DFT results

(110)-oriented Sr2CaMg3 surface (space group No. 123), t_film = 11.5 Å
functional: LDA
calculated band gap: 0.0 eV

(111)-oriented Ni6In2N surface (space group No. 225), t_film = 4.3 Å
functional: r²SCAN
density of states within about 0.2 eV of the Fermi level: 0.893 states/eV per atom